Simulation summary

Compound, Case, Theory, Remark, Mean electronic dielectric constant
HfO2 in the tetragonal P42/nmc phase with 6.25% cerium substitution on the cation sublattice, "film constrained in plane to the (111) net of the polar phase, biaxially strained by +2%, own lowest-energy orientation, alloy modeled by one Hf30Ce2O64 SQS", LDA, "not checked against measurements; the tetragonal cell is distorted, and is tetragonal only on average", 5.33
"Y–Si co-doped polar o-phase ZrO2 (Pca2_1) with Y on 6.25% and Si on 3.12% of cation sites, compensated by vacancies on 1.56% of O sites", "stress-free, Zr29Y2SiO63 SQS supercell, one configuration", PBEsol, not checked against measurements, 5.35
Ti-doped monoclinic Hf0.5Zr0.5O2 (P21/c) with 37.5% of cation sites substituted, "stress-free, Ti12Hf10Zr10O64 SQS supercell, one configuration", LDA, not checked against measurements, 5.98
ZrO2:Sc (6.25 cat%) in the monoclinic P21/c phase with compensating V_O on 1.56% of sites, "stress-free, Zr30Sc2O63 SQS supercell, one configuration", LDA, not checked against measurements, 5.24
polar o-ZrO2 co-doped with cation-site Ta (3.12%) and anion-site N (1.56%), "stress-free, Zr31TaO63N SQS supercell, one configuration", LDA, not checked against measurements, 5.59
polar orthorhombic HfO2 (space group Pca2_1) with 12.5% of the cations replaced by Gd and 12.5% by Ta, "stress-free, Hf24Gd4Ta4O64 SQS supercell, one configuration", PBEsol, not checked against measurements, 5.23
monoclinic (P21/c) Hf0.75Zr0.25O2 with La on 12.5% of the cation sites and compensating vacancies on 3.12% of the O sites, "stress-free, one quasi-random Hf21Zr7La4O62 cell", HSE06, not checked against measurements, 4.26
polar orthorhombic ZrO2 (space group Pca2_1) with 3.12% of the cations replaced by Zn and 3.12% by W, "stress-free, Zr30ZnWO64 SQS supercell, one configuration", HSE06, not checked against measurements, 4.71
tetragonal HfO2 in P42/nmc with Gd at 6.25% and Ti at 3.12% of the cation sites and O vacancies at 1.56% of the O sites for charge neutrality, "stress-free, Hf29Gd2TiO63 SQS supercell, one configuration", PBEsol, not checked against measurements, 5.16
HfO2:Ca (3.12 cat%) in the monoclinic P21/c phase with compensating V_O on 1.56% of sites, "stress-free, Hf31CaO63 SQS supercell, one configuration", r2SCAN, not checked against measurements, 4.49
"La,F-codoped t-Hf0.5Zr0.5O2 (P42/nmc) with 6.25% La on the cation sublattice and 3.12% F on the anion sublattice", "stress-free, Hf15Zr15La2O62F2 SQS supercell, one configuration", LDA, not checked against measurements, 5.30
Hf0.5Zr0.5O2 in the tetragonal P42/nmc phase with 6.25% silicon substitution on the cation sublattice, "film constrained in plane to the (001) net of the polar phase, biaxially strained by -3%, own lowest-energy orientation, alloy modeled by one Hf15Zr15Si2O64 SQS", PBEsol, "not checked against measurements; the tetragonal cell is distorted, and is tetragonal only on average", 5.18
charge-compensated Ba-doped tetragonal Hf0.5Zr0.5O2 (P42/nmc) with Ba on 3.12% of cation sites and vacancies on 1.56% of O sites, "film constrained in plane to the (001) net of the polar phase, biaxially strained by +2%, own lowest-energy orientation, alloy modeled by one Zr16Hf15BaO63 SQS", r2SCAN, "not checked against measurements; the tetragonal cell is distorted, and is tetragonal only on average", 4.76
"monoclinic HfO2 of space group P21/c doped with Y (3.12% of cation sites) and Gd (3.12% of cation sites), compensated by vacancies on 1.56% of O sites", "stress-free, Hf30YGdO63 SQS supercell, one configuration", r2SCAN, not checked against measurements, 4.50
charge-compensated Sr-doped tetragonal ZrO2 (P42/nmc) with Sr on 9.38% of cation sites and vacancies on 4.69% of O sites, "stress-free, Zr29Sr3O61 SQS supercell, one configuration", r2SCAN, "not checked against measurements; the tetragonal cell is distorted, and is tetragonal only on average; the cell is held, and may deform if free; nearer to cubic than to tetragonal", 4.88
monoclinic (P21/c) ZrO2 with Nd on 18.8% of the cation sites and compensating vacancies on 4.69% of the O sites, "stress-free, one quasi-random Zr26Nd6O61 cell", HSE06, not checked against measurements, 4.34
m-phase ZrO2 (P21/c) containing silicon at 6.25% and cerium at 6.25% of all cations, "stress-free, Zr28Si2Ce2O64 SQS supercell, one configuration", r²SCAN+rVV10, not checked against measurements; the monoclinic phase is strongly distorted, 4.87
polar orthorhombic (Pca21) ZrO2 with Ce on 12.5% of the cation sites, "stress-free, Zr28Ce4O64 SQS supercell, one configuration", r2SCAN, not checked against measurements, 5.29
Hf0.5Zr0.5O2:Sb (12.5 cat%) in the monoclinic P21/c phase with compensating V_O on 3.12% of sites, "stress-free, Hf14Zr14Sb4O62 SQS supercell, one configuration", r2SCAN, not checked against measurements, 4.91
ZrO2:Ca (3.12 cat%) in the monoclinic P21/c phase with compensating V_O on 1.56% of sites, "stress-free, Zr31CaO63 SQS supercell, one configuration", r²SCAN+rVV10, not checked against measurements, 4.81
"tetragonal (P42/nmc) HfO2 with Zr on 25% of the cation sites, with the dopants filling adjacent cation planes in turn, normal to the polar phase's a axis", "stress-free, Hf24Zr8O64 cell", PBEsol, not checked against measurements, 5.28
m-phase ZrO2 (P21/c) containing scandium at 6.25% and niobium at 6.25% of all cations, "stress-free, Zr28Sc2Nb2O64 SQS supercell, one configuration", r²SCAN+rVV10, not checked against measurements, 4.97
Hf0.25Zr0.75O2 in the tetragonal P42/nmc phase with 3.12% germanium substitution on the cation sublattice, "stress-free, Zr24Hf7GeO64 SQS supercell, one configuration", HSE06, not checked against measurements, 4.65
monoclinic (P21/c) ZrO2 with Mo on 12.5% of the cation sites and compensating vacancies on 6.25% of the cation sites, "stress-free, one quasi-random Zr26Mo4O64 cell", r2SCAN, not checked against measurements, 5.00
m-phase HfO2 (P21/c) containing silicon at 3.12% and tin at 3.12% of all cations, "stress-free, Hf30SiSnO64 SQS supercell, one configuration", r²SCAN+rVV10, not checked against measurements, 4.53
"monoclinic ZrO2 (space group P21/c) with 12.5% Ce on the cation sublattice, the dopants stacked plane by plane in adjacent cation planes perpendicular to the c axis of the polar phase", "Zr28Ce4O64 supercell, cell shape and volume relaxed to zero stress", r²SCAN+rVV10, not checked against measurements, 5.12
"polar orthorhombic (Pca21) Hf0.5Zr0.5O2 with La on 3.12% of the cation sites, Ga on 3.12% of the cation sites and compensating vacancies on 1.56% of the O sites", "stress-free, one quasi-random Hf15Zr15LaGaO63 cell", r²SCAN+rVV10, not checked against measurements, 4.88
"tetragonal (P42/nmc) ZrO2 with Y on 6.25% of the cation sites, compensating vacancies on 1.56% of the O sites and uncompensated vacancies on 3.12% of the O sites", "stress-free, one quasi-random Zr30Y2O61 cell", HSE06, not checked against measurements, 5.02
"P21/c-phase ZrO2 with 6.25% Ge on cation sites, the dopants filling adjacent cation planes in turn, with the plane normal along the polar phase's b axis", "Zr30Ge2O64 supercell, cell shape and volume relaxed to zero stress", HSE06, not checked against measurements, 4.47
tetragonal (P42/nmc) HfO2 with Al on 6.25% of the cation sites and Ta on 6.25% of the cation sites, "clamped to the polar phase's (001) plane at -2% biaxial strain, in its own lowest orientation, one quasi-random Hf28Al2Ta2O64 cell", r2SCAN, "not checked against measurements; the tetragonal cell is distorted, and is tetragonal only on average", 4.62
charge-compensated Y-doped tetragonal Hf0.5Zr0.5O2 (P42/nmc) with Y on 12.5% of cation sites and vacancies on 3.12% of O sites, "film constrained in plane to the (111) net of the polar phase, biaxially strained by -2%, own lowest-energy orientation, alloy modeled by one Hf14Zr14Y4O62 SQS", r2SCAN, "not checked against measurements; the tetragonal cell is distorted, and is tetragonal only on average", 4.76
"Pca2₁ Hf0.5Zr0.5O2 with 12.5% La on cation sites, compensated by vacancies on 3.12% of O sites", "(111) film, in-plane biaxial strain +2%, a single quasi-random Hf14Zr14La4O62 configuration", r²SCAN+rVV10, not checked against measurements; the polar phase is strongly distorted, 4.79